DFT results

Task: estimate the rev-vdW-DF2 result for the (101) surface of Mg4NbRh5 (space group P4/mmm) (12.2 Å film).
Answer: WF 4.0 eV

Q: What does PET-OMat-S (machine-learned potential) give for ZnCd4S5(100) (space group Imm2) (8.1 Å thick film)?
A: The surface formation energy is 0.3 J/m².

Q: What does r2SCAN give for SnIn2Pd6Sb (space group Pmm2)?
A: The heat of formation is -0.4 eV per atom.

Q: What does PBEsol give for VZr2C(11-20) (space group P63/mmc) (4.8 Å thick film)?
A: The WF is 3.3 eV.

Q: What does r²SCAN+SOC give for HfPtGa6 (space group R-3m)?
A: The near-Fermi-level density of states (DOS, window half-width ≈ 0.4 eV) is 0.275 states/eV per atom.

Q: What does HSE06 give for BaHAt(100) (space group P4/nmm) (9.4 Å thick film)?
A: The calculated bandgap is 3.7 eV.

Q: What does PBEsol give for Nb3FeCu (space group Fmmm)?
A: The heat of formation is 0.1 eV per atom.

Q: What does r2SCAN give for Nb2TiN3 (space group P-6m2)?
A: The volume per atom is 10 A^3/atom.

Q: What does r2SCAN give for a (001)-oriented film of InTi3 (~10 Å thick ({10-10} of the parent hexagonal lattice), outermost In replaced by Ga)?
A: The WF is 4.0 eV.

Task: estimate the HSE06 result for the (110) surface of ZrPt8 (space group I4/mmm) (11.9 Å film).
Answer: near-Fermi-level density of states (DOS, window half-width ≈ 0.2 eV) 0.723 states/eV per atom

Q: What does HSE06+D3(BJ) give for Ta on the Hf site (TaHf) (site 2 of 2) in ZrHf4S10 (space group P-3m1) (on 1 of 12 sublattice sites)?
A: The calculated largest eigenvalue gap in the neighborhood of the Fermi level is 1.122 eV and the calculated energy separation between the highest filled and lowest empty states is 0.000 eV.

Q: What does PBEsol give for Rh8Nb(100) (space group I4/mmm) (8.1 Å thick film)?
A: The surface formation energy is 2.8 J/m².

Q: What does TPSS give for Bi on the Si site (BiSi) in Fe2Mn3Si3 (space group P63/mcm) (16.7% Bi doping)?
A: The near-Fermi-level density of states (DOS, window half-width ≈ 0.4 eV) is 0.692 states/eV per atom, the degree of spin polarisation around EF is -35.63 %, the total spin magnetic moment of the cell is 24 μ_B and the maximum local spin moment is 3.323 μ_B.

Q: What does PBEsol give for the (110) surface of CrMn2Al (space group P4/mmm) (6.0 Å film) (remark: doubtful)?
A: The WF is 4.9 eV.

Task: estimate the PBEsol result for AlAg5Au2 (space group Pbam).
Answer: near-Fermi-level density of states (DOS, window half-width ≈ 0.4 eV) 0.279 states/eV per atom

Q: What does HSE06 give for Fe4YbGe2(100) (space group P42/mnm) (10.6 Å thick film)?
A: The calculated bandgap is 0.0 eV.

Task: estimate the r2SCAN result for Al5Rh4Nb(110) (space group P4/mmm) (8.3 Å thick film).
Answer: average nearest-neighbor distance 2.539 Å, film thickness (nucleus to nucleus) 6.486 Å and shortest interatomic distance 2.473 Å

Task: estimate the PBEsol result for Ag on the Mn site (AgMn) in CsCl-type PdMn (25% Ag doping) (remark: not the ground state).
Answer: near-Fermi-level density of states (DOS, window half-width ≈ 0.4 eV) 0.417 states/eV per atom, degree of spin polarisation around EF -29.77 %, total spin magnetic moment of the cell 13.35 μ_B and maximum local spin moment 3.988 μ_B

Q: What does r2SCAN give for a neutral O interstitial in Co3Ga2Al (space group P4/mmm) (24-atom cell, from the pure elements) (remark: doubtful: it includes the strain energy of another functional's geometry)?
A: The defect formation energy is 0.3 eV.

Task: estimate the HSE06 result for NiRu4Y5 (space group P4/mmm) (remark: doubtful: it includes the strain energy of another functional's geometry).
Answer: heat of formation -0.4 eV per atom

Q: What does r2SCAN give for Ti substituting for Hf in ScHfN2 (space group P4/mmm) (1 in 8)?
A: The cell parameter a is 3.178 Å, the length of lattice vector c is 4.476 Å, the mean distance between the dopant and its 6 nearest neighbours is 2.242 Å and the relative change in volume per atom is -1.003 %.

Q: What does OFR2 give for Hf on the Sc site (HfSc) in ZrCuScSe4 (space group Imma) (on 1 of 4 sublattice sites) (remark: doubtful: it includes the strain energy of another functional's geometry)?
A: The substitution energy is 0.8 eV.

Q: What does vdW-DF2 give for CoIrGe2(110) (space group P4/mmm) (4.1 Å thick film) (remark: doubtful: it includes the strain energy of another functional's geometry)?
A: The surface formation energy is 0.0 J/m².

Task: estimate the HSE06 result for the (100) surface plane of silver nickelate (AgNiO2) (space group C2/m) (10.4 Å thick film).
Answer: net magnetization 0.2 μB per atom